First-principles data

Within r2SCAN+rVV10, the reaction NH3(g) → NH2* + H* (dissociative adsorption) at two top atoms that surface each other across a trough (bare Si and bare Si) on otherwise hydrogen-terminated Si(110) surface (1.25 nm² cell) is found to have a transition-state interatomic distance of the N–Si bond made in the reaction of 1.85 Å, a transition-state interatomic distance of the H–Si bond made in the reaction of 1.87 Å, a transition-state interatomic distance of the N–H bond broken in the reaction of 1.34 Å and a lower bound on ν_imag at the transition state of 1203 cm⁻¹.